Calculated properties

When BaMg2AgZn (I4mm, no. 107) is calculated with PET-OMat-S (machine-learned potential), the shear modulus (Hill average) is 12.09 GPa, the Young's modulus (Hill average) is 32.41 GPa, the elastic constant C11 is 40.74 GPa, the elastic constant C12 is 29.46 GPa, the elastic constant C13 is 28.97 GPa and the elastic constant C33 is 48.21 GPa.

We ran PBEsol on Eu2Rh4AsP3 (Amm2) and found that its transverse speed of sound in a polycrystal is 2.839 km/s and its elastic Debye temperature is 373.5 K.

We ran PET-OMAD-S (machine-learned potential) on Zr2NbMo3 (R-3m) and found that its shear modulus (Hill average) is 38.24 GPa, its Young's modulus (Hill average) is 106.5 GPa, its elastic constant C11 is 221.4 GPa, its elastic constant C12 is 142.2 GPa, its elastic constant C13 is 134.0 GPa and its elastic constant C33 is 221.8 GPa.

We ran PBEsol on GaBNSb (P3m1, no. 156) (+1.2% biaxial strain in the (0001) plane) and found that its resistivity from phonons at 300 K (in the basal plane) is 37.02 μΩ cm, its resistivity from phonons at 300 K (along c) is 92.88 μΩ cm, its electron-phonon coupling constant λ is 0.341 and its electrons' mean free path at 300 K is 9.036 nm.

When YRhH6 (R-3m) is calculated with LDA, the mean electron mass is 0.49 m_e.

When AgGa2AsS2 (I-4m2, no. 119) (at 1 GPa) is calculated with MACE-MPA-0 (machine-learned potential) (remark: without LO-TO splitting), the top optical phonon is 315 cm-1.

When YAu2Si2 (I4/mmm, no. 139) (+6.75% shear strain between [110] and [001]) is calculated with LDA, the calculated band gap is 0.00 eV.

When SrCaHf2N4 (P4mm, no. 99) (+1.6% biaxial strain in the (001) plane, other dimensions held) is calculated with r2SCAN, the mean distance to the nearest neighbour is 2.144 Å, the shortest distance from Hf to its first shell of neighbours is 1.992 Å and the longest distance from Hf to its first shell of neighbours is 2.171 Å.

When Zr2SiP3 (P-4m2) is calculated with r2SCAN, the volume is 16.9 Å³/atom.

We ran r2SCAN on Ge3Si2C (P3m1) and found that its energy of formation is 0.34 eV/atom.

When NaSr4B3N6 (Im-3m, no. 229) is calculated with LAK, the calculated band gap is 2.65 eV.

When In2Au2Sn (P-3m1) is calculated with revTPSS (remark: doubtful: it includes the strain energy of another functional's geometry), the energy of formation is -0.11 eV/atom.